DFT results

[GGA-PBEsol] α-cristobalite SiO₂(101) surface with 4.9 single silanol groups per nm², band of the symmetric Ru-C stretch of CH bonded to two C and Ru (one mode per cell) at the reacting site after the step O-H* + RuCp2 → O-Ru(C5H5)* + CpH, 1.6 nm² per periodic cell (remark: such values missed their lab check in r2SCAN+rVV10; the product may have lower forms; less sure, as it couples to atoms that were held): harmonic frequency = 439 cm⁻¹
[RPBE at r2SCAN's lattice] 4H-silicon carbide, carbon on the silicon site complexed with an oxygen-for-carbon substitution (C_Si–O_C), 4H polytype, charge +2, Cs symmetry, local vibrational mode: the highest of 2: harmonic vibrational frequency = 1022 cm⁻¹
[r²SCAN] alpha-alumina, carbon-for-aluminum substitution complexed with a carbon-for-oxygen substitution (C_Al–C_O), charge +3, C1 symmetry, local vibrational mode: the highest of 4, shared by the defect's C and C (remark: its lab check passed, but had no case like this; the structure may be metastable in r2SCAN): harmonic vibrational frequency = 1311 cm⁻¹, harmonic wavenumber for ¹²C → ¹³C isotopic substitution at both C sites of the defect = 1264 cm⁻¹
[PBEsol at r2SCAN's lattice] bixbyite In2O3 (Ia-3), N on O's site next to Si on In's site, charge 0, C1 symmetry, local vibrational mode: the 3rd highest of 7 found about its light atoms (remark: its lab check passed, but had no case like this; the structure may be metastable in r2SCAN): harmonic vibrational frequency = 680 cm⁻¹
[GGA-PBEsol] clean Si(001)-2×1, band of the Si-H stretch of SiH2 bonded to two Si (2 modes per cell) at the reacting site after the step Si2H6(g) → Si2H5* + H* (at the two atoms of one dimer (bare Si and bare Si)), 2.4 nm² cell (remark: the product may have lower forms): intensity-weighted average harmonic wavenumber = 2121 cm⁻¹
[ωB97X-D3(BJ)] gaseous N2F2, name: difluorodiazene: mode 1 harmonic frequency (6 modes sorted low to high) = 361 cm⁻¹, mode 2 harmonic frequency (6 modes sorted low to high) = 580 cm⁻¹, mode 3 harmonic frequency (6 modes sorted low to high) = 802 cm⁻¹, mode 4 harmonic frequency (6 modes sorted low to high) = 994 cm⁻¹, mode 5 harmonic frequency (6 modes sorted low to high) = 1015 cm⁻¹, mode 6 harmonic frequency (6 modes sorted low to high) = 1684 cm⁻¹
[ωB97X-D3(BJ)] gaseous SbHF2, name: difluorohydridoantimony: mode 1 harmonic frequency (6 modes sorted low to high) = 208 cm⁻¹, mode 2 harmonic frequency (6 modes sorted low to high) = 628 cm⁻¹, mode 3 harmonic frequency (6 modes sorted low to high) = 646 cm⁻¹, mode 4 harmonic frequency (6 modes sorted low to high) = 669 cm⁻¹, mode 5 harmonic frequency (6 modes sorted low to high) = 708 cm⁻¹, mode 6 harmonic frequency (6 modes sorted low to high) = 1982 cm⁻¹
[r²SCAN] zinc blende indium phosphide, silicon-for-indium substitution complexed with an indium-site vacancy (Si_In–V_In), charge -2, Cs symmetry, local vibrational mode: the 6th highest of 6 found about its light atoms, in a phonon gap (remark: its lab check passed, but had no case like this; further local modes may be missing): harmonic vibrational frequency = 202 cm⁻¹, harmonic wavenumber for ²⁸Si → ³⁰Si isotopic substitution at the Si atom of the defect = 200 cm⁻¹
[RPBE at r2SCAN's lattice] β-silicon nitride (P6₃/m, #176), hafnium-for-silicon substitution complexed with a magnesium-for-silicon substitution (Hf_Si–Mg_Si), charge 0, C1 symmetry, local vibrational mode: the highest of 4, mostly of atoms other than the defect's Mg: harmonic vibrational frequency = 1196 cm⁻¹
[GGA-PBEsol] clean Si0.75Ge0.25(001)-2×1, band of the Si-Si stretch of SiH2 bonded to two Si (mixed with the motion of the slab's own bonds; Si-Si stretch of SiH2 bonded to Si; one mode per cell) at the reacting site after the step Si2H6(g) → Si2H5* + H* (at the two atoms of one dimer (bare Si and bare Si)), 2.4 nm² cell (remark: the product may have lower forms): harmonic frequency = 447 cm⁻¹
[ωB97X-D3(BJ)] gaseous GeFI2⁺, singlet, cation of: fluorodiiodogermyl radical: mode 1 harmonic frequency (6 modes sorted low to high) = 75 cm⁻¹, mode 2 harmonic frequency (6 modes sorted low to high) = 134 cm⁻¹, mode 3 harmonic frequency (6 modes sorted low to high) = 174 cm⁻¹, mode 4 harmonic frequency (6 modes sorted low to high) = 237 cm⁻¹, mode 5 harmonic frequency (6 modes sorted low to high) = 382 cm⁻¹, mode 6 harmonic frequency (6 modes sorted low to high) = 792 cm⁻¹
[rev-vdW-DF2] otherwise H-covered Ge(001)-2×1, with its top layer of Si, band of the bend of SiH bonded to Cl and two Ge (mixed with the wag of SiH2 bonded to two Ge; the lower in wavenumber of 2 such; one mode per cell) at the reacting site before the step Cl* + H* → HCl(g) (with both atoms from the first of two neighbouring top atoms that aren't dimerised (SiH-Cl and SiH-H); each site atom also has an outer H), 2.6 nm² per periodic cell: harmonic frequency = 621 cm⁻¹
[GGA-PBEsol] hydroxylated m-HfO₂(1̄11) with 2.3 terminal and 2.3 bridging OH groups per nm², band of the antisymmetric deformation of CH3 bonded to C (2 modes per cell) at the reacting site after the step OH* + EtSH → SEt* + H2O, 1.3 nm² per periodic cell (remark: such values missed their lab check in r2SCAN+rVV10; the product may have lower forms): intensity-weighted average harmonic wavenumber = 1404 cm⁻¹
[r²SCAN] BN (boron nitride) (F4̄3m, #216), boron-site vacancy complexed with interstitial hydrogen (V_B–Hᵢ), charge 0, C3v symmetry, local vibrational mode: the only one, mainly a stretch of N-H: harmonic vibrational frequency = 3297 cm⁻¹, harmonic frequency with the defect's H replaced by D = 2408 cm⁻¹, ν̃_harm (¹⁴N → ¹⁵N at an N 1.02 Å from the defect H) = 3290 cm⁻¹
[HSE06 at r2SCAN's lattice] zinc blende ZnS, sodium-for-zinc substitution complexed with interstitial hydrogen (Na_Zn–Hᵢ), charge 0, C3v symmetry, local vibrational mode: the 3rd highest of 8, 2-fold degenerate: harmonic wavenumber for a supercell of 64 lattice sites with single-k-point sampling = 385 cm⁻¹
[ωB97X-D3(BJ)] gaseous SOF, name: fluorooxosulfur: mode 1 harmonic frequency (3 modes sorted low to high) = 409 cm⁻¹, mode 2 harmonic frequency (3 modes sorted low to high) = 794 cm⁻¹, mode 3 harmonic frequency (3 modes sorted low to high) = 1273 cm⁻¹
[GGA-PBEsol] AlN(0001) with 0.75 ML NH₂ and 0.25 ML NH₃ on the top-layer Al atoms, band of the torsion of NH2 bonded to Al (mixed with the wag of NH2 bonded to Al; the lower in wavenumber of 2 such; one mode per cell), 1.0 nm² per periodic cell (remark: the slab has an unscreened polarization field): harmonic frequency = 536 cm⁻¹
[ωB97X-D3(BJ)] gaseous MnS2⁺, triplet, rearranged, cation of: manganese disulfide: mode 1 harmonic frequency (3 modes sorted low to high) = 172 cm⁻¹, mode 2 harmonic frequency (3 modes sorted low to high) = 339 cm⁻¹, mode 3 harmonic frequency (3 modes sorted low to high) = 693 cm⁻¹
[ωB97X-D3(BJ)] gaseous OsO2F, name: fluorodioxoosmium: mode 1 harmonic frequency (6 modes sorted low to high) = 180 cm⁻¹, mode 2 harmonic frequency (6 modes sorted low to high) = 194 cm⁻¹, mode 3 harmonic frequency (6 modes sorted low to high) = 312 cm⁻¹, mode 4 harmonic frequency (6 modes sorted low to high) = 701 cm⁻¹, mode 5 harmonic frequency (6 modes sorted low to high) = 1004 cm⁻¹, mode 6 harmonic frequency (6 modes sorted low to high) = 1115 cm⁻¹
[r²SCAN] anatase TiO2 (I41/amd), interstitial H next to interstitial H, charge +2, C2h symmetry, local vibrational mode: the 3rd highest of 4, shared by the defect's H and H: harmonic vibrational frequency = 956 cm⁻¹
[rev-vdW-DF2] bare Ru(0001) surface, band of the rock of CH3 bonded to three Ru (mixed with the antisymmetric C-H stretch of CH3 bonded to three Ru; the higher in wavenumber of 2 such; one mode per cell) at the reacting site before the step Me* + H* → CH4 (earlier: CH4 dissociates at a bond to H), 1.0 nm² per periodic cell (remark: such values missed their lab check in r2SCAN+rVV10): harmonic frequency = 517 cm⁻¹
[GGA-PBEsol] otherwise H-terminated Si₀.₅Ge₀.₅(001)-(2×1), band of the rock of SiH3 bonded to Si (mixed with the motion of the slab's own bonds; 4 modes per cell) at the reacting site after the step Si2H6(g) → SiH3* + SiH3* (at the two atoms of one dimer (bare Si and bare Si)), 2.5 nm² per periodic cell (remark: the product may have lower forms): intensity-weighted average harmonic wavenumber = 488 cm⁻¹
[ωB97X-D3(BJ)] gaseous HOBr⁺, doublet, cation of: hypobromous acid: mode 1 harmonic frequency (3 modes sorted low to high) = 839 cm⁻¹, mode 2 harmonic frequency (3 modes sorted low to high) = 1204 cm⁻¹, mode 3 harmonic frequency (3 modes sorted low to high) = 3598 cm⁻¹
[ωB97X-D3(BJ)] gaseous SiBr3⁻, singlet, anion of: tribromosilyl radical: mode 1 harmonic frequency (6 modes sorted low to high) = 93 cm⁻¹, mode 2 harmonic frequency (6 modes sorted low to high) = 93 cm⁻¹, mode 3 harmonic frequency (6 modes sorted low to high) = 132 cm⁻¹, mode 4 harmonic frequency (6 modes sorted low to high) = 330 cm⁻¹, mode 5 harmonic frequency (6 modes sorted low to high) = 330 cm⁻¹, mode 6 harmonic frequency (6 modes sorted low to high) = 366 cm⁻¹